{"compound": "lone Co adatom on an Ni-doped Co(0001) surface (1/4 of top-layer sites substituted)", "method": "RPBE", "remark": "not checked against measurements; the added element's arrangement is assumed", "Ea for hopping along the fast-diffusion direction [eV]": 0.267}
{"compound": "individual molybdenum atom adsorbed on the (111) surface of copper under an equibiaxial compressive strain of 3%", "method": "r2SCAN+rVV10", "remark": "not checked against measurements", "Ea for hopping along the fast-diffusion direction [eV]": 0.010}